Computed values

Within PBEsol, BaP2O6 (C2/c) is found to have a hole effective mass (harmonic mean over directions) of 2.333 m_0. Within WC, MgMoN2 (P63mc) (remark: doubtful: the gap is so narrow that the bands may be inverted) is found to have a hole effective mass (harmonic mean over directions) of 0.684 m_0. Within MS-PBEl, C4H7I2NS2 (Cc) (at p = 2.5 GPa) (remark: doubtful) is found to have a hole effective mass (harmonic mean over directions) of 2.400 m_0. Within rVV10, C14H4O12 (P-1) is found to have a hole effective mass (harmonic mean over directions) of 1.921 m_0. Within r²SCAN+D3(BJ), Cs2FH4In (P4/mmm) is found to have a hole effective mass (harmonic mean over directions) of 0.793 m_0. PbS2Sn (Amm2) (biaxial ε∥ = +0.5%, (001) plane) was studied in HSE06 (remark: doubtful), where its hole effective mass (harmonic mean over directions) equals 0.215 m_0. MgCs2SiTeSe3 (Cm) was studied in LDA, where its hole effective mass (harmonic mean over directions) equals 0.537 m_0. Within PBEsol, AuCd2GaS4 (I-42m) (remark: doubtful: the gap is so narrow that the bands may be inverted) is found to have a hole effective mass (harmonic mean over directions) of 0.166 m_0. Within PBEsol+D3, Cs2HgRb2Sb2 (R-3m) is found to have a hole effective mass (harmonic mean over directions) of 1.174 m_0. Within PBEsol, Ba2CuGe2O7 (P-421m) (remark: doubtful: the gap is so narrow that the bands may be inverted) is found to have a hole effective mass (harmonic mean over directions) of 1.448 m_0. Within r2SCAN, Zn3SeTe2 (C222) (+1.5% biaxial strain in the (001) plane) is found to have a hole effective mass (harmonic mean over directions) of 0.270 m_0, an E(ε) − E(0) of 3.138 meV per atom and an average of the two in-plane principal stresses (tension taken as positive) of 1.450 GPa. Br2FeI2Li (C2) (biaxial ε∥ = -1.5%, (001) plane) was studied in vdW-DF2, where its hole effective mass (harmonic mean over directions) equals 2.111 m_0 and its maximum atom-resolved spin moment equals 3.532 Bohr magnetons. layered perovskite K2O7SrTa2 (under uniaxial strain of -3% in the [110] direction) was studied in PBEsol, where its hole effective mass (harmonic mean over directions) equals 1.919 m_0, its E(ε) − E(0) equals 8.554 meV per atom and its uniaxial stress (+ tensile, − compressive) equals -6.400 GPa. Li6PO5Br (F-43m) was studied in PBEsol (remark: doubtful), where its hole effective mass (harmonic mean over directions) equals 2.406 m_0. Sr2Ta2O7 (Cmc21) (+1.5% uniaxial strain along [010], other dimensions held) was studied in r2SCAN (remark: doubtful), where its hole effective mass (harmonic mean over directions) equals 2.011 m_0. Pb2CdI6 (P-31m) was studied in GLLB-SC, where its hole effective mass (harmonic mean over directions) equals 0.721 m_0. Within PBEsol, Zn3Se2Te (I-4m2) (+2% uniaxial strain along [100]) is found to have a hole effective mass (harmonic mean over directions) of 0.198 m_0, a median photon energy of the optical transitions of 4.832 eV, an E(ε) − E(0) of 2.036 meV per atom and a uniaxial stress (+ tensile, − compressive) of 1.416 GPa. Within PBEsol, AsGe2P2SbZn2 (P1) is found to have a hole effective mass (harmonic mean over directions) of 0.103 m_0. Al8As5PSb2 (R3m) (biaxial ε∥ = +1%, (11-20) plane) was studied in PBEsol (remark: doubtful: the gap is so narrow that the bands may be inverted), where its hole effective mass (harmonic mean over directions) equals 0.259 m_0. Within r2SCAN, AgCa2Cl6Li (R3) (at p = 1 GPa) (remark: doubtful) is found to have a hole effective mass (harmonic mean over directions) of 4.002 m_0. NiPtSi2Ti2 (R3m) was studied in LDA, where its hole effective mass (harmonic mean over directions) equals 1.258 m_0. C26H12S8 (P-1) (at 2 GPa) was studied in HSE06+D3(BJ) (remark: doubtful), where its hole effective mass (harmonic mean over directions) equals 0.813 m_0. Within vdW-DF2, C2H6Hg (P21/c) (+3.38% [001]/[010] shear strain) (remark: doubtful) is found to have a hole effective mass (harmonic mean over directions) of 1.981 m_0. Within TASK, C2CdN2Se2 (P21/c) is found to have a hole effective mass (harmonic mean over directions) of 1.363 m_0.